First-principles data

r2SCAN on HSE06 geometries run on zinc-blende SiGe (#216), Fe in an interstitial position (Fe_i), an ordered alloy, charge 0, spin 1, about Td symmetry, nucleus: Ge with 4 Si at 2.39 to 2.42 Å and 1 Fe at 2.80 Å, 2.8 Å from the atom with the most spin, mean of 6 alike (remark: the isotropic part lacks core polarization) finished: isotropic component of the germanium-73 hyperfine tensor = -4.57 MHz, uniaxial part (A∥ − A_iso)/2 of the Ge-73 hyperfine tensor = 0.41 MHz
hybrid DFT (HSE06) run on diamond-cubic germanium, divacancy (V_Ge–V_Ge), at the measured lattice, charge -2, spin 1, about C2h symmetry, nucleus: Ge with 4 Ge at 2.45 to 2.52 Å, 2.52 Å from the atom with the most spin, mean of 4 alike (remark: the ground state is unsure; probably depends on the cell's size; the isotropic part lacks core polarization) finished: isotropic component of the germanium-73 hyperfine tensor = -6.41 MHz, uniaxial part (A∥ − A_iso)/2 of the Ge-73 hyperfine tensor = -1.01 MHz